DFT results

With r2SCAN + Boltzmann transport, we obtain for Pt2CuIn (P4/mmm) (remark: this method missed its lab check) an electron mean free path λ along a at 295 K, from the ρλ product and the phonon-limited resistivity of 20.6 nm, a phonon-limited electron mean free path at 295 K along the c axis, calculated as ρλ divided by the phonon-limited resistivity of 21.7 nm, a current-weighted electron mean free path along the a axis at 295 K of 21.9 nm and a c-axis electron mean free path at 295 K (current-weighted average) of 23.1 nm.
Calculations on the gas-phase dissociation GeMe3I⁺ → GeMe2I + CH3⁺ with ωB97M-V//ωB97X-D3(BJ) (remark: not checked against measurements) yield a dissociation energy (T = 0 K) of 4.46 eV.
Calculations on acetic acid adsorbed on 4H-SiC(0001), with one OH on each top Si atom (coverage 1.02 per nm², intact) with r2SCAN+rVV10 (remark: not checked against measurements; an idealized termination) yield an adsorption energy (negative if bound) of -0.65 eV.
Calculations on a Si-on-As substitution (Si_As) in AlAs (charge state -1) with DFT (PBEsol) yield an isotropic on-site force constant of Si of 11.8 eV/Å².